Calculated properties

r²SCAN run on oxygen vacancy with incorporated nitrogen near the interface between amorphous Al2O3 and the amorphous InGaZn4O7 beneath it, 2.2 Å into the amorphous InGaZn4O7 from interface 1 (remark: one site in one model; the glass itself may hold the carrier; includes a wider rearrangement of the stack; the same calculation in HSE06 missed its lab check) finished: defect level (+3/+2) above E_V of a-InGaZn4O7 = 0.36 eV, defect level (+3/0) above E_V of a-InGaZn4O7 = 0.35 eV, defect level (+2/0) above E_V of a-InGaZn4O7 = 0.35 eV